hafnium gallium selenide HfGaSe in P4/nmm / DFT-HSE06 / E_f -0.96 eV/atom
Zn2BN2Cl in C2/c / optB88-vdW / E_f -0.93 eV/atom
ZrNbIn in I4mm / rev-vdW-DF2 (remark: doubtful: it includes the strain energy of another functional's geometry) / E_f -0.04 eV/atom
rubidium iridium selenide RbIrSe2 in R3m / LAK (remark: doubtful: it includes the strain energy of another functional's geometry) / E_f -0.74 eV/atom
Zr2MoCu intermetallic in P4/mmm / DFT-r2SCAN / E_f -0.10 eV/atom
LaZr3 intermetallic in P4/mmm / r2SCAN+SOC / E_f 0.12 eV/atom
Ca4GeS5 in I4 / DFT-PBEsol / E_f -1.82 eV/atom
Ca2CdTeO6 in R3 / r2SCAN+D3(BJ) (remark: doubtful: it includes the strain energy of another functional's geometry) / E_f -2.21 eV/atom
Cd3ZnHgSe3Te2 in Cm / DFT-r2SCAN / E_f -0.59 eV/atom
tungsten titanium nitride W5TiN6 in P3m1 / DFT-r2SCAN / E_f -0.36 eV/atom
B4P2AsSb in P-4m2 / DFT-PBEsol / E_f -0.06 eV/atom
Cd3Hg3Se5Te in P3m1 / DFT (LDA) (remark: doubtful: it includes the strain energy of another functional's geometry) / E_f -0.34 eV/atom
lithium ruthenium arsenide LiRuAs in P-62m / optB88-vdW / E_f -0.39 eV/atom
SrAs2Se2S2 in P1 / AM05 (remark: doubtful: it includes the strain energy of another functional's geometry) / E_f -0.62 eV/atom
VW2N3 in P-62c / revTPSS (remark: doubtful: it includes the strain energy of another functional's geometry) / E_f -0.58 eV/atom
Pb5S2Se3 in I4/mmm / DFT (LDA) / E_f -0.58 eV/atom